Na₅InO₄ (Pmmn) | PBEsol | formation energy from the elements: -1.41 eV atom⁻¹
(100)-oriented K₂LiScCl₆ surface (I4/m), film 13.8 angstroms in thickness | r2SCAN+rVV10 | E_vac − E_CBM: 3.68 eV
Zr₄GaSi (P4/mcc) | vdW-DF3-opt2 | DOS within ~0.4 eV of E_F: 0.863 states/eV per atom
ordered Cs₀.₇₅K₀.₂₅Cl (Cmmm), Cs_K⁰, 32-atom cell, chemical potentials of the pure elements | TM (remark: doubtful: it includes the strain energy of another functional's geometry) | E_f: -0.19 eV
(010)-oriented MgNiSi surface (Pnma), film 9.9 angstroms in thickness | r2SCAN | work function Φ: 4.41 eV
SnSbTe₃ (P2₁/m), two-dimensional (2D) nanosheet, thickness 1 layer | MACE-MPA-0 (machine-learned potential) (remark: doubtful: it includes the strain energy of another functional's geometry) | formation energy from the elements: -0.18 eV atom⁻¹
Ga2TeS (C2/m), sheet, 1 layer | HISS | VBM depth below vacuum: 6.30 eV
ordered Bi₂Si₀.₅Ge₀.₅O₅ (Cm) | GW (G₀W₀@HSE06) | calculated band gap E_g: 4.29 eV
(101̄1)-oriented Ta₂NbIn₂Se₆ surface (R32), film 5.1 angstroms in thickness | PBEsol | DOS within ~0.2 eV of E_F: 0.366 states/eV per atom
KCrO2 (P63/mmc), (11-20) surface, 7.6 Å film | HSEsol (remark: not the ground state) | calculated band gap E_g: 2.01 eV
(110)-oriented Nb₅V surface (C2/m), film 6.1 angstroms in thickness | HISS+SOC | work function Φ: 3.46 eV
(010)-oriented NaO₃ surface (Imm2), film 16.2 angstroms in thickness | HSE06 | calculated band gap E_g: 0.00 eV